At the PBEsol level, neutral Cu_Ni (site 2 of 2) in Al4CuNi2Pt in #47 (32-atom cell) shows a N(E) within ~0.4 eV of EF of 0.304 states/eV per atom.
At the PBEsol level, Zr_Ti (next to 7 Al and 7 Ti) in Al2Ti3 in #166 (1 in 21) shows a N(E) within ~0.4 eV of EF of 0.950 states/eV per atom, a degree of spin polarisation around EF of -0.71 %, a total magnetic moment per cell of 4.973 μB and a maximum spin magnetic moment on a single atom of 0.385 μB.
At the PBEsol level, Sn substituting for Ga in LaRh2GaGe in I4mm (1 in 5) shows a N(E) within ~0.4 eV of EF of 0.503 states/eV per atom.
At the r2SCAN level, neutral V_Zn in OTi2Zn in #11 (32-atom cell) shows a N(E) within ~0.4 eV of EF of 0.703 states/eV per atom.
According to HSE06, Ta_Sc in In3ScZr2 in #65 (1 in 6) has a N(E) within ~0.4 eV of EF of 0.546 states/eV per atom.
According to r2SCAN, neutral In_Ta in InTa3 in #223 (32-atom cell) has a N(E) within ~0.4 eV of EF of 0.955 states/eV per atom.
According to PBEsol, Zr_Ta in C2MoNb2Ta in #156 (1 in 4) has a N(E) within ~0.4 eV of EF of 0.423 states/eV per atom.
According to PBEsol, AgCu7 in #69 has a N(E) within ~0.4 eV of EF of 0.299 states/eV per atom.
According to PBEsol, Ta substituting for Nb in Nb2VMo5 in I4/mmm (25% Ta) has a N(E) within ~0.4 eV of EF of 0.626 states/eV per atom.
At the r2SCAN level, As2PPd8 in #12 shows a N(E) within ~0.4 eV of EF of 0.329 states/eV per atom.
At the optB88-vdW level, Ti_W (site 3 of 5) in GeSi9W5 in #107 (20% Ti) shows a N(E) within ~0.4 eV of EF of 0.220 states/eV per atom.
According to r2SCAN, ZrRhSn in P-62c has a N(E) within ~0.4 eV of EF of 0.360 states/eV per atom.
According to LDA, Al5Sc2Zr in #139 has a N(E) within ~0.4 eV of EF of 0.520 states/eV per atom.
At the PBEsol level, neutral V_Rh in Nb3Rh in #225 (32-atom cell) shows a N(E) within ~0.4 eV of EF of 0.721 states/eV per atom.
According to PBEsol, Al2Nb2Ti in #127 has a N(E) within ~0.4 eV of EF of 0.774 states/eV per atom.
At the MGGAC level, Lu_La in LaLiSn2 in #63 (25% Lu) (remark: doubtful: the cells may differ in a second way, such as a distortion that only some of them made, so their differences needn't come from the stated change) shows a N(E) within ~0.4 eV of EF of 0.222 states/eV per atom.
According to WC, rhodium metal in #225 has a N(E) within ~0.4 eV of EF of 1.421 states/eV per atom.
At the rMS-RPBEl level, InMg12Sn3 in #123 shows a N(E) within ~0.4 eV of EF of 0.351 states/eV per atom.
At the HSE06 level, In5Sn6 in C2/m shows a N(E) within ~0.4 eV of EF of 0.425 states/eV per atom.
According to GAM, P_S (site 5 of 6) in NbS6SnV in #156 (4.17% P) (remark: doubtful: the cells may differ in a second way, such as a distortion that only some of them made, so their differences needn't come from the stated change) has a N(E) within ~0.4 eV of EF of 0.399 states/eV per atom, a degree of spin polarisation around EF of 46.06 %, a total magnetic moment per cell of 4.297 μB and a maximum spin magnetic moment on a single atom of 1.529 μB.
At the vdW-DF level, AlCo3NbNi3 in #38 shows a N(E) within ~0.4 eV of EF of 1.026 states/eV per atom, a degree of spin polarisation around EF of -31.87 % and a maximum spin magnetic moment on a single atom of 0.770 μB.
At the r2SCAN level, Co_Ni in half-Heusler NiSbYb (1 in 8) (remark: 4f moments left out) shows a N(E) within ~0.4 eV of EF of 0.871 states/eV per atom, a degree of spin polarisation around EF of -12.33 %, a total magnetic moment per cell of 3.228 μB and a maximum spin magnetic moment on a single atom of 1.867 μB.
According to PBEsol, neutral Vac_C (site 1 of 4) in C8Ta7V in #2 (32-atom cell) has a N(E) within ~0.4 eV of EF of 0.366 states/eV per atom.
At the PBEsol level, Zr_Ta in InPt9Ta2 in #123 (1 in 4) shows a N(E) within ~0.4 eV of EF of 0.484 states/eV per atom.
At the r2SCAN level, Zn substituting for Co (site 3 of 4) in Ta2Nb2RuCo7 in C2/m (1 in 21) shows a N(E) within ~0.4 eV of EF of 1.016 states/eV per atom, a degree of spin polarisation around EF of -7.78 % and a maximum spin magnetic moment on a single atom of 1.775 μB.
According to r2SCAN+rVV10, AuCu2In4Ni5 in #156 has a N(E) within ~0.4 eV of EF of 0.490 states/eV per atom.
At the PBEsol level, As3Y5 in #162 shows a N(E) within ~0.4 eV of EF of 0.719 states/eV per atom.
At the PBEsol level, neutral V_Pd in MgPdSi2Sr in #119 (25-atom cell) shows a N(E) within ~0.4 eV of EF of 0.331 states/eV per atom.
According to optB88-vdW, Mg2ZrRh in F-43m has a N(E) within ~0.4 eV of EF of 0.866 states/eV per atom.
According to HSE06, Cl_O in rhombohedral CuLaO3 (1 in 24) (remark: doubtful: the cells may differ in a second way, such as a distortion that only some of them made, so their differences needn't come from the stated change) has a N(E) within ~0.4 eV of EF of 0.077 states/eV per atom.
At the r2SCAN level, neutral Hf_In (next to 4 Hf, 2 In and 6 Ti) in Hf2In3Ti4 in #12 (27-atom cell) shows a N(E) within ~0.4 eV of EF of 0.943 states/eV per atom.
At the r2SCAN level, W substituting for In in rock-salt InP in Fm-3m (6.25% W) shows a N(E) within ~0.4 eV of EF of 0.341 states/eV per atom.